BiSbSe₃ [#160], two-dimensional (2D) nanosheet, 2 ML / RPBE+D3 / calculated bandgap energy 0.5 eV
Sn₂CGe [#160], (11-20) surface, 7.8-Å-thick slab / PBEsol / valence band maximum below the vacuum level 4.3 eV
Ge5Si3 [R3m], neutral Ge vacancy (site 4 of 10), 48-atom cell / LDA / calculated gap between the highest occupied and lowest unoccupied levels 0.000 eV
Ga₂CO [#156], (11-20) surface, 5.0-Å-thick slab / BLYP (remark: doubtful: it includes the strain energy of another functional's geometry) / surface energy γ 1.1 J/m^2
Sn₈AuPd [#21], (100) surface, 13.2-Å-thick slab / PET-OMat-S (machine-learned potential) / surface energy γ 0.5 J/m^2
Al₄CuRu [#129] / AM05 / near-Fermi-level density of states (DOS, window half-width ≈ 0.4 eV) 0.435 states/eV per atom
VBiP₂Br₂ [#6], two-dimensional (2D) nanosheet, 1 ML / LDA (remark: doubtful) / electron work function 5.8 eV
rutile SnO2 [P42/mnm], (100) surface, 11.9 Å film / PBEsol / calculated min. direct gap 1.538 eV; vs experiment: bulk SnO2 (P42/mnm): band gap 3.6 eV (bulk)
ordered In₀.₇₅Ga₀.₂₅Se₀.₅S₀.₅ [#160], V_In⁰ center (next to 1 Ga and 3 S), 32 atoms/cell / PBE+D3(BJ) / average outward movement of the atoms coordinating the defect site 0.088 Å / displacement d_max of the most displaced host atom 1.183 Å
epsilon-FeSi / LDA (VWN) / calculated gap between the highest occupied and lowest unoccupied levels 0.141 eV
ordered Si₀.₅Ge₂.₅N₄ [#6], C_N center (site 4 of 8), 1 in every 16 substituted / PBEsol+D3 (remark: doubtful: it includes the strain energy of another functional's geometry) / substitution energy 3.2 eV
layered LiMoO2 [R-3m], (11-20) surface, 4.1 Å film / PET-MAD-S 1.6 (machine-learned potential) / surface energy γ 1.8 J/m^2